DFT results

When Zn on La's site in hexagonal La2O3 [P-3m1] (charge +1, spin 1, about Cs symmetry, nucleus: La with 7 O at 2.34 to 2.80 Å, 2.76 Å from the atom with the most spin, mean of 2 alike) is calculated with r2SCAN on HSE06 geometries (remark: a lower, rearranged state exists; the isotropic part lacks core polarization), the ¹³⁹La isotropic hyperfine coupling constant is -8.96 MHz and the lanthanum-139 axial hyperfine parameter b (with A∥ = a + 2b) is 0.67 MHz.